Simulation summary

We ran G0W0@ωB97X-D3(BJ)//ωB97X-D3(BJ) on gaseous Zn(NCO) (name: (isocyanato)zinc) (remark: not checked against measurements) and found that its vertical ionization energy from occupied level 13 (counted from the HOMO, degenerate levels as one) is 33.1 eV.
We ran G0W0@ωB97X-D3(BJ)//ωB97X-D3(BJ) on gaseous W(C2H4)(CO)5 (name: pentacarbonyl(ethylene)tungsten) (remark: not checked against measurements) and found that its vertical ionization energy from occupied level 13 (counted from the HOMO, degenerate levels as one) is 16.6 eV, its vertical ionization energy from occupied level 14 (counted from the HOMO, degenerate levels as one) is 18.7 eV, its vertical ionization energy from occupied level 15 (counted from the HOMO, degenerate levels as one) is 19.2 eV, its vertical ionization energy from occupied level 16 (counted from the HOMO, degenerate levels as one) is 20.0 eV, its vertical ionization energy from occupied level 17 (counted from the HOMO, degenerate levels as one) is 24.7 eV and its vertical ionization energy from occupied level 18 (counted from the HOMO, degenerate levels as one) is 34.5 eV.
When gaseous CoMe2 (name: dimethylcobalt) is calculated with G0W0@ωB97X-D3(BJ)//ωB97X-D3(BJ) (remark: not checked against measurements), the vertical ionization energy from occupied level 13 (counted from the HOMO, degenerate levels as one) is 13.4 eV, the vertical ionization energy from occupied level 14 (counted from the HOMO, degenerate levels as one) is 13.5 eV, the vertical ionization energy from occupied level 15 (counted from the HOMO, degenerate levels as one) is 13.7 eV, the vertical ionization energy from occupied level 16 (counted from the HOMO, degenerate levels as one) is 13.7 eV, the vertical ionization energy from occupied level 17 (counted from the HOMO, degenerate levels as one) is 13.7 eV and the vertical ionization energy from occupied level 18 (counted from the HOMO, degenerate levels as one) is 14.0 eV.
When gaseous Ru(OMe)2 (name: dimethoxoruthenium) is calculated with G0W0@ωB97X-D3(BJ)//ωB97X-D3(BJ) (remark: not checked against measurements), the vertical ionization energy from occupied level 13 (counted from the HOMO, degenerate levels as one) is 12.5 eV, the vertical ionization energy from occupied level 14 (counted from the HOMO, degenerate levels as one) is 14.3 eV, the vertical ionization energy from occupied level 15 (counted from the HOMO, degenerate levels as one) is 14.8 eV, the vertical ionization energy from occupied level 16 (counted from the HOMO, degenerate levels as one) is 15.1 eV, the vertical ionization energy from occupied level 17 (counted from the HOMO, degenerate levels as one) is 15.2 eV and the vertical ionization energy from occupied level 18 (counted from the HOMO, degenerate levels as one) is 15.4 eV.
We ran G0W0@ωB97X-D3(BJ)//ωB97X-D3(BJ) on gaseous Y(OH)(OiPr)2 (name: hydroxodiisopropoxoyttrium) (remark: not checked against measurements) and found that its vertical ionization energy from occupied level 13 (counted from the HOMO, degenerate levels as one) is 22.2 eV, its vertical ionization energy from occupied level 14 (counted from the HOMO, degenerate levels as one) is 23.9 eV, its vertical ionization energy from occupied level 15 (counted from the HOMO, degenerate levels as one) is 28.4 eV, its vertical ionization energy from occupied level 16 (counted from the HOMO, degenerate levels as one) is 28.7 eV, its vertical ionization energy from occupied level 17 (counted from the HOMO, degenerate levels as one) is 29.3 eV and its vertical ionization energy from occupied level 18 (counted from the HOMO, degenerate levels as one) is 32.3 eV.
When gaseous SiCl(OMe)3 (name: chlorotrimethoxysilane) is calculated with G0W0@ωB97X-D3(BJ)//ωB97X-D3(BJ) (remark: not checked against measurements), the vertical ionization energy from occupied level 13 (counted from the HOMO, degenerate levels as one) is 22.7 eV, the vertical ionization energy from occupied level 14 (counted from the HOMO, degenerate levels as one) is 23.2 eV, the vertical ionization energy from occupied level 15 (counted from the HOMO, degenerate levels as one) is 25.2 eV, the vertical ionization energy from occupied level 16 (counted from the HOMO, degenerate levels as one) is 31.4 eV and the vertical ionization energy from occupied level 17 (counted from the HOMO, degenerate levels as one) is 32.2 eV.
We ran G0W0@ωB97X-D3(BJ)//ωB97X-D3(BJ) on gaseous BMe2(NMe3) (name: dimethyl(trimethylamine)boron) (remark: not checked against measurements) and found that its vertical ionization energy from occupied level 13 (counted from the HOMO, degenerate levels as one) is 17.8 eV, its vertical ionization energy from occupied level 14 (counted from the HOMO, degenerate levels as one) is 21.0 eV, its vertical ionization energy from occupied level 15 (counted from the HOMO, degenerate levels as one) is 21.0 eV, its vertical ionization energy from occupied level 16 (counted from the HOMO, degenerate levels as one) is 21.8 eV, its vertical ionization energy from occupied level 17 (counted from the HOMO, degenerate levels as one) is 23.8 eV and its vertical ionization energy from occupied level 18 (counted from the HOMO, degenerate levels as one) is 30.0 eV.
We ran G0W0@ωB97X-D3(BJ)//ωB97X-D3(BJ) on gaseous ZrCl3(NMe2) (name: trichloro(dimethylamido)zirconium) (remark: not checked against measurements) and found that its vertical ionization energy from occupied level 13 (counted from the HOMO, degenerate levels as one) is 16.3 eV, its vertical ionization energy from occupied level 14 (counted from the HOMO, degenerate levels as one) is 16.6 eV, its vertical ionization energy from occupied level 15 (counted from the HOMO, degenerate levels as one) is 20.7 eV, its vertical ionization energy from occupied level 16 (counted from the HOMO, degenerate levels as one) is 23.8 eV, its vertical ionization energy from occupied level 17 (counted from the HOMO, degenerate levels as one) is 24.2 eV and its vertical ionization energy from occupied level 18 (counted from the HOMO, degenerate levels as one) is 28.0 eV.
We ran G0W0@ωB97X-D3(BJ)//ωB97X-D3(BJ) on gaseous AlEt2 (name: diethylaluminium) (remark: not checked against measurements) and found that its vertical ionization energy from occupied level 13 (counted from the HOMO, degenerate levels as one) is 20.2 eV and its vertical ionization energy from occupied level 14 (counted from the HOMO, degenerate levels as one) is 23.7 eV.
When gaseous WCl2Br (name: bromodichlorotungsten) is calculated with G0W0@ωB97X-D3(BJ)//ωB97X-D3(BJ) (remark: not checked against measurements), the vertical ionization energy from occupied level 13 (counted from the HOMO, degenerate levels as one) is 25.1 eV.
When gaseous ZrCpCl3 (name: trichloro(cyclopentadienyl)zirconium) is calculated with G0W0@ωB97X-D3(BJ)//ωB97X-D3(BJ) (remark: not checked against measurements), the vertical ionization energy from occupied level 13 (counted from the HOMO, degenerate levels as one) is 28.0 eV and the vertical ionization energy from occupied level 14 (counted from the HOMO, degenerate levels as one) is 38.0 eV.
When gaseous AlCl(NEt2) (name: chloro(diethylamido)aluminium) is calculated with G0W0@ωB97X-D3(BJ)//ωB97X-D3(BJ) (remark: not checked against measurements), the vertical ionization energy from occupied level 13 (counted from the HOMO, degenerate levels as one) is 15.9 eV, the vertical ionization energy from occupied level 14 (counted from the HOMO, degenerate levels as one) is 16.1 eV, the vertical ionization energy from occupied level 15 (counted from the HOMO, degenerate levels as one) is 19.4 eV, the vertical ionization energy from occupied level 16 (counted from the HOMO, degenerate levels as one) is 20.7 eV, the vertical ionization energy from occupied level 17 (counted from the HOMO, degenerate levels as one) is 23.0 eV and the vertical ionization energy from occupied level 18 (counted from the HOMO, degenerate levels as one) is 24.5 eV.